DFT results

compound & symmetry & functional & remark & result \\
\hline
PdO2 & P42/mnm & RPBE//rev-vdW-DF2 & not checked against measurements; counts from a falsely ferromagnetic state of an element; has imaginary modes; open d shells are described poorly without a U & Δ_fH at T = 298 K, harmonic, referenced to Pd(s) + O2(g) at p(O2) = 1 bar -0.096 eV per atom \\
PtI3 & C2/c & rev-vdW-DF2 & not checked against measurements & Δ_fH at T = 298 K, harmonic, referenced to Pt(s) + I2(g) at p(I2) = 1 bar -0.417 eV per atom \\
V3B4 & Immm, no. 71 & optB88-vdW//rev-vdW-DF2 & not checked against measurements & Δ_fH at T = 298 K within the harmonic approximation -0.788 eV per atom \\
TiCl2 & R3m, no. 160 & optB88-vdW//rev-vdW-DF2 & not checked against measurements & Δ_fH at T = 298 K, harmonic, referenced to Ti(s) + Cl2(g) at p(Cl2) = 1 bar -1.773 eV per atom \\
B2 NiAl & - & RPBE//rev-vdW-DF2 & - & Δ_fH at T = 298 K within the harmonic approximation -0.634 eV per atom \\
Ti7O13 & P-1, no. 2 & optB88-vdW//rev-vdW-DF2 & not checked against measurements; has imaginary modes; open d shells are described poorly without a U; a lower electronic state may exist & Δ_fH at T = 298 K, harmonic, referenced to Ti(s) + O2(g) at p(O2) = 1 bar -3.274 eV per atom \\
Nb4C3 & Pm-3m, no. 221 & rev-vdW-DF2 & not checked against measurements; has imaginary modes & Δ_fH at T = 298 K within the harmonic approximation -0.510 eV per atom \\
TiBr2 & P-3m1 & r2SCAN+rVV10//rev-vdW-DF2 & not checked against measurements; has imaginary modes; open d shells are described poorly without a U & Δ_fH at T = 298 K, harmonic, referenced to Ti(s) + Br2(g) at p(Br2) = 1 bar -1.479 eV per atom \\
WOCl3 & P42/mnm, no. 136 & optB88-vdW//rev-vdW-DF2 & not checked against measurements; has imaginary modes & enthalpy of formation at 298 K, harmonic phonons, from solid W with O2 gas at 1 bar and Cl2 gas at 1 bar -1.479 eV per atom \\
C40 TaSi2 & - & r2SCAN+rVV10//rev-vdW-DF2 & - & Δ_fH at T = 298 K within the harmonic approximation -0.485 eV per atom \\
CrB-type HfAl & - & rev-vdW-DF2 & - & Δ_fH at T = 298 K within the harmonic approximation -0.397 eV per atom \\
HfP2 & Pnma, no. 62 & RPBE//rev-vdW-DF2 & not checked against measurements & harmonic formation enthalpy at 298 K relative to solid Hf and black P -0.911 eV per atom \\
Ir2Si & Pnma & r2SCAN+rVV10//rev-vdW-DF2 & - & Δ_fH at T = 298 K within the harmonic approximation -0.492 eV per atom \\
Ti5Si3 & P63/mcm, no. 193 & optB88-vdW//rev-vdW-DF2 & - & Δ_fH at T = 298 K within the harmonic approximation -0.711 eV per atom \\
rock-salt VC & Fm-3m & optB88-vdW//rev-vdW-DF2 & not checked against measurements & Δ_fH at T = 298 K within the harmonic approximation -0.527 eV per atom \\
Zr2Si & I4/mcm, no. 140 & RPBE//rev-vdW-DF2 & - & Δ_fH at T = 298 K within the harmonic approximation -0.774 eV per atom \\